First-principles data

Within HSE12, the Mn(Fe) defect in hexagonal Ni3Fe [P63/mmc, hexagonal] (substituted fraction x = 1/6) is found to have a density of states within about 0.4 eV of the Fermi level of 0.173 states/eV per atom, a spin polarisation near the Fermi level of 13.79 %, a net spin moment of the cell of 35.69 μB and a largest spin moment on one atom of 3.974 μB.

Within GGA-PBEsol, vanadium incorporated on the Te sublattice in monoclinic KTeOF3 [P21, monoclinic] (substituted fraction x = 1/4) is found to have a net spin moment of the cell of 1 μB and a largest spin moment on one atom of 0.737 μB.

monoclinic BiSbSSe2 [Pm, monoclinic] was studied in HSE06+D3(BJ), where its theoretical band gap equals 0.83 eV.

orthorhombic VMnCo6 [Amm2, orthorhombic] was studied in r²SCAN, where its lattice constant a equals 3.930 Å, its lattice constant b equals 4.905 Å, its lattice constant c equals 8.498 Å, its density equals 9.317 g/cm³, its mean distance to the nearest neighbour equals 2.407 Å and its mean distance from V to its 12 nearest neighbours equals 2.449 Å.

Within r2SCAN+rVV10, a (110)-oriented tetragonal Ti2Ru3Ni2Al3 surface [P4mm, tetragonal] (film thickness 6.4 Å) is found to have a density of states within about 0.2 eV of the Fermi level of 0.610 states/eV per atom.

Within GGA-PBEsol, a neutral Al vacancy (4-fold site) in CePtAl4Ge2 [R-3m] (32-atom cell) is found to have a mean outward shift of the defect site's first shell of neighbours of -0.042 Å and a largest shift of a host atom of 0.163 Å.

The In(Ge) defect (next to 2 Ir and 2 Ni) in orthorhombic La2Ni3IrGe4 [Cmm2, orthorhombic] (substituted fraction x = 1/12) was studied in GGA-PBEsol, where its density of states within about 0.4 eV of the Fermi level equals 0.686 states/eV per atom.

Al substituting for Fe in hcp Fe [P63/mmc] (1 in 36) was studied in PBEsol+DMFT, where its largest lasting moment of a d shell in the paramagnet equals 0.447 μB and its largest instantaneous moment of a d shell equals 1.871 μB.

Within DFT-LDA, the V(S) (q = 0) defect (site 1 of 2) in monoclinic Ge7S2SeTe4 [Cm, monoclinic] (42 atoms per supercell) is found to have a theoretical gap between filled and empty levels of 0.000 eV.

Within DFT-LDA, a (110)-oriented tetragonal IrCoGe2 surface [P4/mmm, tetragonal] (film thickness 6.2 Å) (remark: doubtful) is found to have a work function of 4.99 eV.

Within HSE, the V(Cr) (q = 0) defect in trirutile Cr2WO6 (36-atom supercell, referenced to the pure elements) (remark: not the ground state; doubtful: it includes the strain energy of another functional's geometry) is found to have a formation energy of 8.93 eV.

Na substituting for Ca in SrCaCuGe2Si [Fmmm] (1 in 4) was studied in r²SCAN, where its lattice constant a equals 8.273 Å, its lattice constant b equals 9.053 Å, its lattice constant c equals 14.29 Å, its mean distance from the doped site to its 12 nearest neighbours equals 3.280 Å and its change in volume per atom equals 0.246 %.